Calculated properties

formula; system; method; remark; adsorption energy (negative if bound) [eV]
adsorbed SiHCl₃ on bare amorphous InGaZnO₄; coverage 0.86 per nm², intact; rev-vdW-DF2//r²SCAN+rVV10; "not checked against measurements; partly dissociated, with a bond stretched by over 18%; one small patch, and a learned potential made the glass; at best metastable, as a reacted form is lower in r2SCAN+rVV10"; -1.03